Simulation summary

- bare tetragonal SrTiO3(001), TiO2-ended, ordered monolayer of the amine C6H7N (R-NH2 → RNH2*, R = phenyl), 3.3 × 10¹⁴ molecules/cm², 1 per cell: rev-vdW-DF2 (remark: not checked against measurements) reaction energy per molecule (from the uncoated surface and the gas, negative if favourable) -1.33 eV, reaction energy per area (from the uncoated surface and the gas, negative if favourable) -4.4 eV/nm²
- stack of C11b MoSi2(110) (bottom), 7 atomic layers of N-terminated rocksalt TaN(111) (middle) and C11b MoSi2(110) (top), layers named in order from the bottom, domain matching 3:7:3 in surface cells, strain within 3.3%, close-packed rows offset in azimuth by 19° then 19° relative to the preceding layer: DFT-r2SCAN (remark: an idealized interface; a layer is distorted or partly rebuilt) interlayer spacing (between the lower MoSi2 and the TaN) 2.95 Å, shortest Si-N distance (between the lower MoSi2 and the TaN) 2.58 Å, shortest Mo-N distance (between the lower MoSi2 and the TaN) 3.46 Å
- C vacancy near the SiO2/4H-SiC(1-100) interface, 5.6 Å inside the 4H-SiC as measured from interface 2, site with 4 bonds to Si: DFT-HSE06 (remark: one site in one model) net spin moment (charge state -1) 1 μB, shortest distance across the vacancy, Si-Si (charge state -1) 2.51 Å, largest Hirshfeld spin of one atom, on Si (charge state -1) 0.21 μB
- low-density amorphous InGaZnO4 (5.24 g/cm³), O atom (neighbours Ga at 1.87 Å (which has 4 O), Ga at 1.88 Å (4 O), In at 2.20 Å (5 O)), pristine structure from quench run 8, 1 eV line broadening, absolute energy scale set by the measured peak of ZnO: r2SCAN with a full core hole (remark: such values missed their lab check; a learned potential made the glass) onset of the O K-edge absorption (where the cross-section reaches 0.25 Mb) 532.19 eV, centroid of the O K-edge absorption (over 528 to 548 eV) 538.42 eV, peak energy of the O K-edge absorption (1st of 3 peaks) 534.9 eV, peak energy of the O K-edge absorption (2nd of 3 peaks) 538.2 eV, peak energy of the O K-edge absorption (3rd of 3 peaks) 546.4 eV
- Rh(111) surface carrying 16.1 adsorbed oxygen atoms per nm², with no termination before adsorption, surface unit cell of 0.75 nm²: r2SCAN+rVV10 (remark: r2SCAN+rVV10's magnetism here may be an artefact) mean Bader charge (added O bonded to 3 Rh, in an fcc hollow) -0.69 e, mean O-Rh bond length (added O bonded to 3 Rh, in an fcc hollow) 1.932 Å
- alpha-quartz O2Si, Li–C complex (Li_i–C_O), charge 0, spin 1/2, about C1 symmetry, nucleus: Si with 3 O at 1.61 to 1.62 Å and 1 C at 1.83 Å, 1.83 Å from the atom with the most spin: PBEsol on HSE06 geometries (remark: the isotropic part lacks core polarization) isotropic ²⁹Si hyperfine coupling a 39.8 MHz, axial ²⁹Si hyperfine coupling b (A∥ = a + 2b) -1.19 MHz
- glassy HfF4, ligand transfer F* + SnCl4 → Cl* + SnFCl3, which hands Cl to a top Hf atom (originally bonded to 6 F), surface unit cell of 1.39 nm²: rev-vdW-DF2//r2SCAN+rVV10 (remark: not checked against measurements; one site of one small amorphous model) adsorption energy before reaction (negative if bound) -0.53 eV, reaction energy (from the separated reactants to the separated products) 0.55 eV, reaction energy (from the separated reactants to the adsorbed products, before desorption) -0.19 eV, desorption energy of the gaseous product 0.73 eV
- FeSi-type RuSi (P213), interstitial Pd: DFT-HSE06 (remark: an unsure finite-size correction; a lower state may be missing; spin-orbit coupling matters here, and is left out; less sure for a partly filled d or f shell; this method missed its lab check) transition level above valence band (0/-1) 0.38 eV, transition level below conduction band (0/-1) 0.36 eV
- pristine (111) facet of Ni, ordered monolayer of the alkyne C14H26 (R-C≡CH → RCC* + ½ H2, R = dodecyl), 4.81 × 10¹⁴ molecules/cm², 1 per cell: optB88-vdW on rev-vdW-DF2 geometries (remark: this kind of calculation missed its lab check; such changes were mostly too negative; noisy by about 0.05 eV) change in work function on coating -1.46 eV
- amorphous Si3N4 functionalized with NH2 (4.3/nm²) and NH (4.3/nm²), etch step (*N)2SiF2 + HF(g) → (*N)SiF3 + *NH (HF breaking the Si-N back bond, with a neighbouring group of the surface as the proton's relay; once the site has reacted with 1 HF), cleavage of the 1.73 Å bond of the Si initially coordinated by F at 1.59 and 1.61 Å and N at 1.73 and 1.75 Å, cell area 1.16 nm²: rev-vdW-DF2//r2SCAN+rVV10 (remark: r2SCAN+rVV10 missed its lab check on barriers; its edge-sharing tetrahedra may be unusually reactive; one patch of a glass that a learned potential made; one site of one small amorphous model; the surface is metastable, as it has a lower form) transition-state energy (relative to the separated reactants) 1.22 eV, reverse barrier 1.27 eV
- MFM capacitor at V = 0 (film: Pca21 ZrO2 (001), both electrodes: Mo (110)), 8 cation planes thick, bcc Mo strained to fit the film, abrupt single-domain model, polarization counted from cubic fluorite, with 1/2 O removed for each outermost cation at its top interface, polarized away from the top interface: r2SCAN+rVV10 (remark: not checked against measurements) out-of-plane zero-field polarization of the structure in the film's middle (counted from cubic fluorite) 54.2 μC/cm², electric displacement field in the film's middle 54.4 μC/cm², out-of-plane strain in the film's middle (relative to the bulk at the same in-plane lattice) -0.1 %, mean out-of-plane polar cation-anion offset in the bulk 0.29 Å
- Cr adatom on Ru(0001): DFT-PBEsol (remark: the same calculation in r2SCAN+rVV10 missed its lab check on metal adatoms; functionals disagree on its spin) adsorption energy from the free atom (negative if bound) -3.794 eV
- breakdown of CH2C already adsorbed on Al/Ru-terminated RuAl(110) into CH2* and adsorbed C: rev-vdW-DF2 C-C distance in the transition state (breaking bond) 2.10 Å, magnitude of the transition state's imaginary frequency (rigid slab) 382 cm-1, net Bader charge on the adsorbate in the transition state -1.35 e, zero-point correction to the forward barrier -0.10 eV
- pristine platinum (111) substrate, surface Pt atom (bonded to 9 Pt, and to Mo of the adsorbate; 0.1 Å above the adsorbate-free surface's top heavy atom) beside the adsorbed product of the step MoOCl4 → MoOCl3* + Cl*, at a coverage of 0.94/nm²: r2SCAN on r2SCAN+rVV10 geometries (remark: the program warned about the relaxation's electronic state; the product may have lower forms) Bader charge of Pt (ground state) -0.26 e, Bader charge of Pt (with the core hole, counting its charge) -0.18 e
- trivalent Ge center back-bonded to two Ge atoms and one O atom near the Ge(001)/Al2O3 interface, 0.3 Å into the Ge from interface 2, the lower (001) face of Ge against Al2O3, total charge 0, reaction: Ge• + NH3 → Ge-NH2 + H: DFT-HSE06 (remark: one path at one site in one model; the bonds that change differ from those named; the released atom ends up bonded, not free; not checked against measurements) energy of the final state relative to the neutral dangling bond alone and NH3 in the gas 0.70 eV
- amorphous Nb2O5, one H2O molecule: PBE0-D3(BJ) on r2SCAN+rVV10 geometries (remark: not checked against measurements; a learned potential made the glass; for the intact gas, which may also react with the glass; in some cells counted from a lower form of the glass) solution energy at the lowest site (from the free gas, negative if bound, median over 5 cells) -1.25 eV